DFT results

Hf4Mo3 (space group R-3m, rhombohedral), with the lattice vectors of Nb4Mo3 by PBEsol → density of states within about 0.2 eV of the Fermi level 1.229 states/eV per atom, shear modulus (Hill average) 51.11 GPa, Young's modulus (Hill average) 142.7 GPa, elastic constant C11 300.0 GPa, elastic constant C12 202.3 GPa, elastic constant C13 192.3 GPa
TiCo5 (space group F-43m, cubic), +1.5% (001) biaxial strain by r2SCAN (remark: doubtful) → density of states within about 0.2 eV of the Fermi level 1.057 states/eV per atom, spin polarisation near the Fermi level -56.18 %, largest spin moment on one atom 1.921 μB, orbital moment of the most magnetic element 0.071 μB, energy relative to the unstrained cell 3.786 meV/atom, mean in-plane stress, positive in tension 3.081 GPa
Ni3In2Bi (space group P6/mmm), +1.5% biaxial strain in the (0001) plane by PBEsol → density of states within about 0.2 eV of the Fermi level 0.712 states/eV per atom, energy relative to the unstrained cell 5.119 meV/atom, mean in-plane stress, positive in tension 3.196 GPa
NiAs-type VS (space group P63/mmc), at 2.5 GPa by r2SCAN → density of states within about 0.2 eV of the Fermi level 0.731 states/eV per atom, mean Fermi velocity 3.677 10⁵ m/s
Ru2Ni (space group Cmcm, orthorhombic) by BLYP → density of states within about 0.2 eV of the Fermi level 1.111 states/eV per atom
Al2MoC2 (space group P-6m2, hexagonal) by BEEF-vdW → density of states within about 0.2 eV of the Fermi level 0.435 states/eV per atom
ReMoPAs3 (space group Cm, monoclinic) by HSE06 → density of states within about 0.2 eV of the Fermi level 0.384 states/eV per atom
ordered Ta2In0.5Ga0.5 (space group C2/m, monoclinic) by r2SCAN-L → density of states within about 0.2 eV of the Fermi level 0.823 states/eV per atom
PbSiC2 (space group R3m, rhombohedral) by r2SCAN+rVV10 → density of states within about 0.2 eV of the Fermi level 0.233 states/eV per atom
MoIr (space group Pm-3m, cubic) by TPSS → density of states within about 0.2 eV of the Fermi level 1.952 states/eV per atom, mean Fermi velocity 3.921 10⁵ m/s
Ti2Co3Al3 (space group P4mm, tetragonal) by GAM → density of states within about 0.2 eV of the Fermi level 0.637 states/eV per atom
CsCl-type cobalt monosilicide (space group Pm-3m, cubic) by vdW-DF-cx → density of states within about 0.2 eV of the Fermi level 0.922 states/eV per atom, mean Fermi velocity 2.474 10⁵ m/s, spin polarisation near the Fermi level -50.53 %, largest spin moment on one atom 0.433 μB
D019 Fe3Ga (space group P63/mmc), +1% uniaxial strain along [0001] by TASK → density of states within about 0.2 eV of the Fermi level 0.650 states/eV per atom, spin polarisation near the Fermi level -46.23 %, largest spin moment on one atom 2.616 μB [measured: unstrained Fe3Ga (Fm-3m): ordered moment 2.18 μB (for Fe, 298 K, site D)]
TiPt2Al (space group P4/mmm, tetragonal) by PBEsol → density of states within about 0.2 eV of the Fermi level 0.684 states/eV per atom, mean Fermi velocity 3.657 10⁵ m/s
NbSbTe (space group P4/nmm, tetragonal) by PBEsol → density of states within about 0.2 eV of the Fermi level 1.050 states/eV per atom
RhCo4Ga5 (space group P4/mmm) by PBEsol → density of states within about 0.2 eV of the Fermi level 0.531 states/eV per atom, spin polarisation near the Fermi level 21.82 %, shear modulus (Hill average) 73.88 GPa, Young's modulus (Hill average) 197.6 GPa, elastic constant C11 246.6 GPa, elastic constant C12 190.8 GPa
Mo2Ru3 (space group P3m1, trigonal) by PBEsol → density of states within about 0.2 eV of the Fermi level 0.905 states/eV per atom
NiCo6Ge (space group P-6m2, hexagonal) by MS-PBEl → density of states within about 0.2 eV of the Fermi level 0.642 states/eV per atom, spin polarisation near the Fermi level -47.65 %, largest spin moment on one atom 1.724 μB
δ-AuSn, [0001] axis strained uniaxially by -0.75% by PBEsol+D3(BJ)+SOC → density of states within about 0.2 eV of the Fermi level 0.344 states/eV per atom, mean Fermi velocity 10.77 10⁵ m/s
Ti2Co3Mg2 (space group R3m, rhombohedral), with the lattice vectors of Ti2Co3Al2 by PBEsol → density of states within about 0.2 eV of the Fermi level 1.054 states/eV per atom, spin polarisation near the Fermi level -16.20 %, largest spin moment on one atom 1.041 μB
SrLi2Pt (space group Cmcm) by LDA → density of states within about 0.2 eV of the Fermi level 0.304 states/eV per atom
Y4Ru4Ga (space group C2/m), on the lattice of Y4Co4Ga by r2SCAN+rVV10 → density of states within about 0.2 eV of the Fermi level 0.932 states/eV per atom
Ni2CuSn (space group Pmmn, orthorhombic) by r2SCAN → density of states within about 0.2 eV of the Fermi level 0.508 states/eV per atom
Hf3Fe4Al (space group R-3m) by vdW-DF2 → density of states within about 0.2 eV of the Fermi level 0.823 states/eV per atom
Ca2Rh (space group I4/mmm, tetragonal) by PBEsol → density of states within about 0.2 eV of the Fermi level 0.544 states/eV per atom, shear modulus (Hill average) 16.63 GPa, Young's modulus (Hill average) 42.65 GPa, energy relative to the Fm-3m structure -88.64 meV/atom, Poisson's ratio (Hill average) 0.282, longitudinal speed of sound in a polycrystal 3.747 km/s
PdTl6 (space group P4/mmm, tetragonal) by LDA → density of states within about 0.2 eV of the Fermi level 0.542 states/eV per atom
Re2Ag (space group Fmmm, orthorhombic) by r2SCAN → density of states within about 0.2 eV of the Fermi level 0.586 states/eV per atom, mean Fermi velocity 6.921 10⁵ m/s
AgSn4 (space group Ccce) by r2SCAN (remark: doubtful) → density of states within about 0.2 eV of the Fermi level 0.448 states/eV per atom
tetragonal dimolybdenum boride, +3% (100) biaxial strain by mBEEF → density of states within about 0.2 eV of the Fermi level 0.614 states/eV per atom
Zr2PtNi3Si4 (space group P-4m2, tetragonal) by r2SCAN → density of states within about 0.2 eV of the Fermi level 0.432 states/eV per atom, shear modulus (Hill average) 77.12 GPa, Young's modulus (Hill average) 203.8 GPa, elastic constant C11 287.4 GPa, elastic constant C12 114.0 GPa, elastic constant C13 157.1 GPa
AgInSn (space group C2/m, monoclinic) by r2SCAN+SOC → density of states within about 0.2 eV of the Fermi level 0.438 states/eV per atom
CuPtCo2O4 (space group P2/m, monoclinic) by WC → density of states within about 0.2 eV of the Fermi level 0.356 states/eV per atom